Be8CoIrAl2 in P-4m2, -0.5% [100] uniaxial strain | DFT-PBEsol | energy relative to the unstrained cell: 0.229 meV/atom | uniaxial stress, positive in tension: -1.811 GPa
Hf2Zr2Se7Te in Pm, +0.75% [100] uniaxial strain | r²SCAN+D3(BJ) | energy relative to the unstrained cell: 0.463 meV/atom | uniaxial stress, positive in tension: 0.805 GPa
NaFeAlH6 in P312, ε_biax = +0.75% in the (0001) plane | DFT-PBEsol | energy relative to the unstrained cell: 0.399 meV/atom | mean in-plane stress, positive in tension: 1.307 GPa
Zr6MoWN12 in Cm, +1.5% uniaxial deformation along [010], cell otherwise fixed | DFT-r2SCAN | energy relative to the unstrained cell: 3.014 meV/atom | uniaxial stress, positive in tension: 5.505 GPa
Mg2ZrPbO6 in R3, +3% biaxial strain in the (0001) plane | MACE-MPA-0+D3(BJ) (machine-learned potential) | energy relative to the unstrained cell: 18.95 meV/atom | mean in-plane stress, positive in tension: 8.222 GPa
CuGaTi2O6 in R3, ε_biax = -1.2% in the (10-10) plane | DFT-PBEsol | energy relative to the unstrained cell: 2.783 meV/atom | mean in-plane stress, positive in tension: -3.462 GPa
trigonal GeSb4Te7, +3% shear deformation between [0001] and [1-100] | r²SCAN+rVV10 | energy relative to the unstrained cell: 2.278 meV/atom | shear stress: 0.788 GPa
Ba3Mg2Cu2As4 in P-3m1, +1% uniaxial strain along [11-20] | PET-OMAD-S (machine-learned potential) | energy relative to the unstrained cell: 0.633 meV/atom | uniaxial stress, positive in tension: 0.802 GPa